formula  symmetry  system  theory  remark  result  observed
monoclinic SrPbLaTaO6  No. 8  same cell size and shape as BaSrLaTaO6  HSE06+BSE  doubtful  binding energy of the lowest direct exciton 0.504 eV; energy of the lowest bright exciton 4.070 eV; refractive index at 589 nm with excitons 2.388  -
monoclinic TiO2  No. 12  -  HSE06+BSE  -  binding energy of the lowest direct exciton 0.529 eV; energy of the lowest bright exciton 3.707 eV; refractive index at 589 nm with excitons 2.513  TiO2 (phase not stated): refractive index = 2.7 (in the visible); TiO2 (rutile, P42/mnm): exciton binding energy = 4 meV (1.6 K, approximate, 1s exciton peak below main edge, wavelength-modulated optical absorption)
orthorhombic LiAlF4  No. 65  -  HSE06+BSE  -  binding energy of the lowest direct exciton 1.789 eV; energy of the lowest bright exciton 8.817 eV; refractive index at 589 nm with excitons 1.437  -
orthorhombic CsHO  No. 36  +3% (001) biaxial strain, out-of-plane dimension fixed  G0W0+BSE  -  binding energy of the lowest direct exciton 0.741 eV; refractive index at 589 nm with excitons 1.744  -
tetragonal SrWO4  -  -  HSE06+BSE  -  binding energy of the lowest direct exciton 1.814 eV; energy of the lowest bright exciton 4.597 eV; refractive index at 589 nm with excitons 1.948  refractive index = 1.8618 (at 589 nm, in the basal plane)
rhombohedral SrPbSn2O6  No. 146  -0.8% uniaxial deformation along [0001]  HSE06+BSE  -  binding energy of the lowest direct exciton 0.470 eV; energy of the lowest bright exciton 3.374 eV; refractive index at 589 nm with excitons 2.239  -
cubic Cs3SO4Br  No. 215  -  HSE06+BSE  -  binding energy of the lowest direct exciton 1.276 eV; refractive index at 589 nm with excitons 1.635  -
orthorhombic Ag2ScF5  No. 71  1.5 GPa  HSE06+BSE  -  binding energy of the lowest direct exciton 1.363 eV  -
orthorhombic InPS4  No. 23  -  G0W0+BSE  -  binding energy of the lowest direct exciton 0.790 eV; refractive index at 589 nm with excitons 2.295  InPS4 (I-4): refractive index = 2.475 (at 546 nm, along c)
wolframite-type GaTaO4  -  biaxially strained by +1.2% in the (001) plane  G0W0+BSE  doubtful: the k-points may have missed a band edge, or a crossing of bands  binding energy of the lowest direct exciton 0.568 eV  -
hexagonal NaBrF2  No. 194  8 GPa  G0W0+BSE  -  binding energy of the lowest direct exciton 1.911 eV; refractive index at 589 nm with excitons 1.597  -
cubic Ba2AlTaO6  No. 225  -  HSE06+BSE  -  binding energy of the lowest direct exciton 0.962 eV; refractive index at 589 nm with excitons 2.131  -